DFT results

1. SF6 adsorbed on bare CoSi2(111), ending in a Si-Co-Si trilayer, coverage 0.91 per nm², intact: rev-vdW-DF2 (remark: not checked against measurements; at best metastable, as a reacted form is lower in r2SCAN+rVV10) ΔE_ads (negative means binding) -0.18 eV
2. CH3NCH2/HfN(100) with mixed Hf/N termination: rev-vdW-DF2 (remark: this method missed its lab check; the program warned about an electronic state) binding energy to the surface (negative if bound) -1.97 eV, formation energy referenced to gas-phase CH4, NH3 and H2 1.14 eV
3. Al(CH3)I2/Al3Sc(111) with mixed Al/Sc termination: r2SCAN+rVV10//rev-vdW-DF2 (remark: the same calculation in rev-vdW-DF2 missed its lab check) binding energy to the surface (negative if bound) -2.26 eV, formation energy w.r.t. Al(s) + CH4(g) + HI(g) + H2(g) -3.59 eV
4. MoOBr3 adsorbed on the Mo(110) surface: rev-vdW-DF2 (remark: this method missed its lab check) binding energy to the surface (negative if bound) -5.92 eV, formation energy w.r.t. Mo(s) + HBr(g) + H2O(g) + H2(g) -6.61 eV